Within transition-state theory on ωB97M-V//r2SCAN+rVV10, the reaction Si-H* + BCl3 → Si-BCl2* + HCl (ligand exchange on a hydrogen-ended surface) on Si0.5Ge0.5(100)-(2×1), with one H on each dimer atom (1.22 nm² cell) (remark: not checked against measurements; one random arrangement of the alloy) is found to have a log10[k(300 °C)/s⁻¹], starting from the adsorbed state of -2.5 and a log10[k(400 °C)/s⁻¹], starting from the adsorbed state of -0.3. The reaction BH3(g) → BH2* + H* (dissociative adsorption; BH2 goes to the As atom and H to the Si atom) at the two atoms of one dimer (bare Si and bare As) on clean Si(001)-2×1 (2.36 nm² cell) was studied in transition-state theory on HSE06-D3(BJ)//r2SCAN+rVV10 (remark: r2SCAN+rVV10 missed its lab check on barriers; a barrierless path may exist; a higher saddle may lie on the way; its electronic state is in doubt; the adsorbed state is at another site; the saddle may be that of another motion), where its log10[k(400 °C)/s⁻¹], starting from the adsorbed state equals 3.5, its log10[k(600 °C)/s⁻¹], starting from the adsorbed state equals 5.8, its log10[k(800 °C)/s⁻¹], starting from the adsorbed state equals 7.1 and its log10[k(1000 °C)/s⁻¹], starting from the adsorbed state equals 8.1. The reaction SiH2Cl* + H* → SiH2* + HCl(g) (elimination from an adsorbed fragment; the group's Cl leaves with the other site's H, and its Si atom bonds to that site) at an atom of a step's edge and the lower terrace's nearest (Si-SiH2Cl and C-H) on otherwise H-covered 4H-SiC(000-1) with bilayer steps (2.62 nm² cell) was studied in transition-state theory on r2SCAN+rVV10 (remark: not checked against measurements), where its lg(k/s⁻¹) at 1100 °C equals 2.5, its lg(k/s⁻¹) at 1350 °C equals 4.1 and its lg(k/s⁻¹) at 1600 °C equals 5.4. The reaction O-H* + O-GaMe2* → (O)2GaMe* + CH4 (later ligand exchange; following O-H* + GaMe3 → O-GaMe2* + CH4; the grafted Ga is bonded to one O and one OH of the surface) on rutile SnO₂(110), hydroxylated with 4.7 terminal OH/nm² and 4.7 bridging OH/nm² (1.29 nm² cell) was studied in transition-state theory on HSE06-D3(BJ)//r2SCAN+rVV10 (remark: r2SCAN+rVV10 missed its lab check on barriers; other bonds change too; sensitive to the slab's thickness), where its lg(k/s⁻¹) at 100 °C equals -4.7, its lg(k/s⁻¹) at 200 °C equals -1.1, its lg(k/s⁻¹) at 300 °C equals 1.2 and its lg(k/s⁻¹) at 400 °C equals 2.8. The reaction O-H* + HfCl4 → O-HfCl3* + HCl (first ligand exchange) on α-quartz SiO2(0001) with 9.7 geminal silanols per nm² (1.44 nm² cell) was studied in transition-state theory on rev-vdW-DF2//r2SCAN+rVV10 (remark: r2SCAN+rVV10 missed its lab check on barriers; a higher saddle may lie on the way; the products lie above the transition state), where its log10[k(300 °C)/s⁻¹], starting from the adsorbed state equals 8.1 and its log10[k(400 °C)/s⁻¹], starting from the adsorbed state equals 8.8. Within transition-state theory on r2SCAN+rVV10, the etch step *Ir + *Cl → IrCl(g) (the Ir is an adatom, and takes Cl from the terrace) on Ir(111) with a terrace Cl coverage of 1.0 nm⁻² (1.02 nm² cell) (remark: not checked against measurements; the products lie above the transition state; the saddle may be that of another motion) is found to have a log10[k(25 °C)/s⁻¹] for crossing the barrier of 10.0, a log10[k(250 °C)/s⁻¹] for crossing the barrier of 11.2 and a log10[k(600 °C)/s⁻¹] for crossing the barrier of 11.8. The reaction N-H* + N-SiH3* → (N)2SiH2* + H2 (later ligand exchange; following N-H* + SiH3(NiPr2) → N-SiH3* + HNiPr2; the grafted Si is bonded to one NH of the surface) on β-Si₃N₄(0001) with 6.0 surface NH₂ and 6.0 surface NH species per square nanometre (1.50 nm² cell) was studied in transition-state theory on HSE06-D3(BJ)//r2SCAN+rVV10 (remark: r2SCAN+rVV10 missed its lab check on barriers), where its lg(k/s⁻¹) at 100 °C equals -16.7, its lg(k/s⁻¹) at 200 °C equals -10.8, its lg(k/s⁻¹) at 300 °C equals -6.9 and its lg(k/s⁻¹) at 400 °C equals -4.2. The reaction GeH4(g) + Cl* → H* + GeH3Cl(g) (exchange with a surface group; the two bonds swap partners) at a surface Si atom that is rebonded to a step on Cl-covered Si(001)-2×1 with rebonded SB steps (4.73 nm² cell) was studied in transition-state theory on ωB97M-V//r2SCAN+rVV10 (remark: not checked against measurements), where its log10[k(800 °C)/s⁻¹], starting from the adsorbed state equals 4.0. The reaction O-H* + O-AlMeCl* → (O)2AlCl* + CH4 (later ligand exchange; following O-H* + AlMe2Cl → O-AlMeCl* + CH4; the grafted Al is bonded to one O and two OH of the surface) on hydroxylated α-Al2O3(0001), with 15.3 bridging OH per nm² (1.37 nm² cell) was studied in transition-state theory on r2SCAN+rVV10 (remark: this method missed its lab check on barriers), where its lg(k/s⁻¹) at 100 °C equals 6.7, its lg(k/s⁻¹) at 200 °C equals 8.0, its lg(k/s⁻¹) at 300 °C equals 8.8 and its lg(k/s⁻¹) at 400 °C equals 9.4. Within transition-state theory on RPBE//r2SCAN+rVV10, the etch step *Ag + *Br → AgBr(g) (the Ag is an adatom, and takes Br from the terrace) on Ag(111) with a terrace Br coverage of 0.9 nm⁻² (1.15 nm² cell) (remark: not checked against measurements; the products lie above the transition state; the saddle may be that of another motion) is found to have a log10[k(25 °C)/s⁻¹] for crossing the barrier of 11.5, a log10[k(250 °C)/s⁻¹] for crossing the barrier of 11.8 and a log10[k(600 °C)/s⁻¹] for crossing the barrier of 12.0. The reaction NH2* + H* → NH3(g) (recombinative desorption) at two neighbouring top atoms (Ga-NH2 and Ga-H) on otherwise H-covered GaN(0001), with one In atom in the nearest like top site that isn't bonded to the site (H on three top atoms in four, 1.05 nm² cell) was studied in transition-state theory on rev-vdW-DF2//r2SCAN+rVV10 (remark: r2SCAN+rVV10 missed its lab check on barriers; the products lie above the transition state), where its lg(k/s⁻¹) at 700 °C equals 6.7, its lg(k/s⁻¹) at 900 °C equals 7.7 and its lg(k/s⁻¹) at 1100 °C equals 8.4. The ligand transfer F* + Zn(C2H5)2 → C2H5* + ZnF(C2H5), which hands C2H5 to a top Hf atom (originally bonded to 5 F and 1 O) on amorphous-phase HfO₂, θ(F) = 6.7 nm⁻² (1.19 nm² cell) was studied in transition-state theory on r2SCAN+rVV10 (remark: this method missed its lab check on barriers; a higher saddle may lie on the way; one patch of a glass that a learned potential made; the barrier may be largely the molecule's release from another site; the products lie above the transition state; the surface is metastable, as it has a lower form), where its log10 of the kinetic constant in s⁻¹ for the adsorbed molecule passing over the barrier at 150 °C equals -1.3, its log10 of the kinetic constant in s⁻¹ for the adsorbed molecule passing over the barrier at 250 °C equals 1.2 and its log10 of the kinetic constant in s⁻¹ for the adsorbed molecule passing over the barrier at 350 °C equals 2.9. The reaction O-H* + Hf(NMe2)4 → O-Hf(NMe2)3* + HNMe2 (first ligand exchange) on GaN(0001), with OH on three in four of the top Ga atoms and H2O on the rest (1.05 nm² cell) was studied in transition-state theory on HSE06-D3(BJ)//r2SCAN+rVV10 (remark: r2SCAN+rVV10 missed its lab check on barriers; a barrierless path may exist; a lower path may exist; the polar slab has an unscreened field), where its log10[k(100 °C)/s⁻¹], starting from the adsorbed state equals 8.5, its log10[k(200 °C)/s⁻¹], starting from the adsorbed state equals 9.4, its log10[k(300 °C)/s⁻¹], starting from the adsorbed state equals 10.0 and its log10[k(400 °C)/s⁻¹], starting from the adsorbed state equals 10.4. Within transition-state theory on RPBE//r2SCAN+rVV10, the etch step *RhF3 + *F → RhF4(g) (the Rh is an adatom, and takes F from the terrace) on Rh(111) with a terrace F coverage of 9.1 nm⁻² (0.99 nm² cell) (remark: not checked against measurements; its electronic state is in doubt; r2SCAN+rVV10's magnetism here may be an artefact; the products lie above the transition state) is found to have a log10[k(25 °C)/s⁻¹] for crossing the barrier of 10.3, a log10[k(250 °C)/s⁻¹] for crossing the barrier of 11.3 and a log10[k(600 °C)/s⁻¹] for crossing the barrier of 11.8. The reaction O-H* + (O)2TiCl2* → (O)3TiCl* + HCl (later ligand exchange; following O-H* + TiCl4 → O-TiCl3* + HCl and then O-H* + O-TiCl3* → (O)2TiCl2* + HCl; the grafted Ti is bonded to two O of the surface) on hydroxylated anatase TiO2(001), with 4.7 terminal OH per nm² (1.28 nm² cell) was studied in transition-state theory on r2SCAN+rVV10 (remark: this method missed its lab check on barriers; may be largely strain), where its lg(k/s⁻¹) at 100 °C equals -2.5, its lg(k/s⁻¹) at 200 °C equals 0.4, its lg(k/s⁻¹) at 300 °C equals 2.4 and its lg(k/s⁻¹) at 400 °C equals 3.7. Within transition-state theory on RPBE//r2SCAN+rVV10, the etch step *Mo + *O → MoO(g) (the Mo is an adatom, and takes O from the terrace) on Mo(110) with a terrace O coverage of 0.9 nm⁻² (1.12 nm² cell) (remark: not checked against measurements; a higher saddle may lie on the way; the products lie above the transition state) is found to have a log10[k(25 °C)/s⁻¹] for crossing the barrier of -3.4, a log10[k(250 °C)/s⁻¹] for crossing the barrier of 3.5 and a log10[k(600 °C)/s⁻¹] for crossing the barrier of 7.1. Within transition-state theory on HSE06-D3(BJ)//r2SCAN+rVV10, the reaction BCl2* → BCl* + Cl* (decomposition of an adsorbed fragment; the group's Cl moves to a surface Ge atom that is two bonds from its site, and its B atom bonds to a surface Ge atom that is two bonds from its site) at the two atoms of one dimer (Ge-BCl2 and Ge-Cl) on Ge(001) 2×1 surface without co-adsorbates (2.56 nm² cell) (remark: r2SCAN+rVV10 missed its lab check on barriers) is found to have a lg(k/s⁻¹) at 300 °C of 0.9, a lg(k/s⁻¹) at 400 °C of 2.7 and a lg(k/s⁻¹) at 500 °C of 4.0. Within transition-state theory on rev-vdW-DF2//r2SCAN+rVV10, the reaction N (adatom) + Si (top layer) → N (top layer) + Si (adatom) (an adatom's exchange into the top layer) on bare Si(001)-(2×1) surface, biaxial strain −3.0% (2.22 nm² cell) (remark: not checked against measurements) is found to have a lg(k/s⁻¹) at 400 °C of 7.1, a lg(k/s⁻¹) at 600 °C of 8.4, a lg(k/s⁻¹) at 800 °C of 9.3 and a lg(k/s⁻¹) at 1000 °C of 9.9. Within transition-state theory on RPBE//r2SCAN+rVV10, the reaction O-H* + O-Hf(NEtMe)3* → (O)2Hf(NEtMe)2* + HNEtMe (later ligand exchange; following O-H* + Hf(NEtMe)4 → O-Hf(NEtMe)3* + HNEtMe; the grafted Hf is bonded to two O of the surface) on amorphous InGaZnO4 with 6.9 OH per nm² (1.16 nm² cell) (remark: r2SCAN+rVV10 missed its lab check on barriers; a higher saddle may lie on the way; may be largely strain; one patch of a glass that a learned potential made; the products lie above the transition state) is found to have a log10 kIS→TS (k in s⁻¹, IS = start of the path) at 100 °C of 5.4, a log10 kIS→TS (k in s⁻¹, IS = start of the path) at 200 °C of 6.9, a log10 kIS→TS (k in s⁻¹, IS = start of the path) at 300 °C of 7.9 and a log10 kIS→TS (k in s⁻¹, IS = start of the path) at 400 °C of 8.6.